Computed values

Na2AlInSi4O12 (C2) by GGA-PBE → mean distance from In to its 6 nearest neighbours 2.161 Å, mean distance from Al to its 6 nearest neighbours 1.973 Å
ordered SnSe0.5S0.5 (P4/mmm) by PET-OMat-S (machine-learned potential) → highest zone-centre vibration of the computed cell 97.87 cm⁻¹
CoPt2NiSi2 (R3m) by LDA → density of states within about 0.2 eV of the Fermi level 0.351 states/eV per atom
β-Ge3N4(0001) slab (P63/m), slab thickness = 6.2 Å by HSE06@PBE → theoretical band gap 2.4 eV
rock-salt PbS, neutral Pb vacancy defect (VPb), supercell size: 32 atoms, chemical potential limit: S-rich by SevenNet-0 (machine-learned potential) → formation energy 0.4 eV
Mg3SnPb2S3Se3 (Cm) by r²SCAN (remark: doubtful: it includes the strain energy of another functional's geometry) → formation energy -1.0 eV per atom
PdAu (R-3m), (10-10) surface, 5.7 Å film by revPBE → density of states within about 0.2 eV of the Fermi level 0.880 states/eV per atom
trigonal Te (P3121), (0001) surface, 6.0 Å film by HSE → theoretical band gap 0.9 eV [measured: bulk Te (P3121): band gap 0.33 eV (298 K)]
cubic SrTiO3, neutral interstitial H atom (H_i), 40-atom supercell by GGA-PBE → largest shift of a host atom 0.180 Å
GaAl3B2N6 (Cm), neutral Ga-on-B antisite (GaB) (site 1 of 2), 36-atom supercell, referenced to the pure elements by LAK (remark: doubtful: it includes the strain energy of another functional's geometry) → formation energy 0.8 eV
ordered Ga0.6Al0.4Sb(100) slab (I-4m2), slab thickness = 6.6 Å by GGA-PBE → ionization potential 4.7 eV
CsRbSiBrI5(010) slab (Imm2), slab thickness = 7.9 Å by MS2 → ionization potential 5.9 eV
Hf2Zr2Se5S3, sheet by HSE06@PBE → ionization potential 6.1 eV
Ir3Rh (I4/mmm), neutral Rh-on-Ir antisite (RhIr) (site 1 of 2), 32-atom supercell by GGA-PBE → density of states within about 0.4 eV of the Fermi level 1.022 states/eV per atom
Ga2SeS (P-3m1), sheet, 2 layers by PBE+D3 → cleavage energy 0.3 J/m²
InSn (Cmme) by GGA-PBE → density of states within about 0.2 eV of the Fermi level 0.470 states/eV per atom, mean Fermi velocity 10.11 10⁵ m/s